First-principles data

Formula & System & Theory & Remark & Result \\
\hline
Si(100)-(2×1), with one OH and one H on each dimer, and every OH on the same side of the row & F atom (bonded to 2 Si of the surface) of reacted NF3 (split into N (on Si) and 3 × F (on Si)), coverage 0.85 per nm² & r2SCAN ΔSCF on r2SCAN+rVV10 geometries & other products may be lower & F 1s core-level binding energy (CLBE, from the surface's pre-adsorption vacuum level, aligned to one measured peak) 691.84 eV \\
fluorinated monoclinic HfO$_2$($\bar{1}$11) surface (18.3 F/nm²) & surface F atom (bonded to Hf; level with the surface's top heavy atom; one of 3 alike) & PBEsol ΔSCF on r2SCAN+rVV10 geometries & its lab check passed, but had no case like this; the surface is metastable, as it has a lower form & F 1s core ionization energy (vacuum-level reference, calibrated using one measured peak) 690.91 eV \\
bare α-Al2O3(0001) & F atom (bonded to Mo; F-Mo 1.83 Å; one of 3 alike) of intact adsorbed MoF6, coverage 0.73 per nm² & r2SCAN ΔSCF on r2SCAN+rVV10 geometries & its lab check passed, but had no case like this; partly dissociated, with a bond stretched by over 18%; at best metastable, as a reacted form is lower; a bond of the surface opens; less sure, as electrons probably drifted into a level that the hole pulls down & F 1s core-level binding energy (CLBE, from the surface's pre-adsorption vacuum level, aligned to one measured peak) 690.55 eV \\
amorphous SiO$_2$ with 4.1 OH groups/nm² & F atom (in a molecule with no bond to the surface; bonded to C; one of 6 alike) of intact adsorbed hexafluoroacetylacetone (enol), adsorbed at an areal density of 0.69/nm² & HSE06 ΔSCF on r2SCAN+rVV10 geometries & its lab check passed, but had no case like this; one small patch, and a learned potential made the glass; the surface is metastable, as it has a lower form & F 1s core-level binding energy (CLBE, from the surface's pre-adsorption vacuum level, aligned to one measured peak) 693.98 eV \\
Ru(0001)-(2×2) with 0.25 ML of O in hcp sites & F atom (bonded to W; one of 4 alike) of intact adsorbed WF6, adsorbed at an areal density of 0.99/nm² & r2SCAN ΔSCF on r2SCAN+rVV10 geometries & its lab check passed, but had no case like this; partly dissociated, with a bond stretched by over 18%; a bond of the surface opens & F 1s binding energy (referenced to the Fermi level, calibrated to one measured line) 683.57 eV \\